When a neutral Al-on-Co antisite in Al4NiCoRu2 [R-3m, No. 166] (pure-element reservoirs, 32-atom supercell) is calculated with SCAN (remark: doubtful: it includes the strain energy of another functional's geometry), the energy of formation is 1.33 eV.
When ordered FeGe0.5Si0.5 [P21, No. 4] is calculated with DFT (PBE), the heat of formation is -0.26 eV per atom.
Experiment gives bulk CdF2 (Fm-3m) a band gap of 8.0 eV (approximate). When a (1 1 1)-oriented fluorite cadmium fluoride surface (9.3 Å slab) is calculated with HSE06@PBE, the calculated band gap E_g is 5.25 eV.
When a (1 0 0)-oriented ordered W0.5Mo0.5 surface [Cmmm, No. 65] (6.3 Å slab) is calculated with DFT-LDA, the electronic DOS in a window of about ±0.2 eV centered on the Fermi energy is 1.231 states/eV per atom.
We ran DFT (PBEsol) on a neutral Fe-on-Cr antisite in iron chromium sulfide [Fd-3m, No. 227] (pure-element reservoirs, 28-atom supercell) and found that its energy of formation is 0.82 eV.
We ran r2SCAN meta-GGA on a (1 1 1)-oriented OsRb2Br6 surface [Fm-3m, No. 225] (11.9 Å slab) and found that its calculated band gap E_g is 0.00 eV.
When ordered SnSe0.5Te0.5 [P21/m, No. 11] is calculated with r2SCAN+rVV10, the calculated band gap E_g is 0.64 eV.
When YScAl2N4 [Pmm2] is calculated with DFT (PBEsol), the mean atomic volume is 10.7 Å³/atom.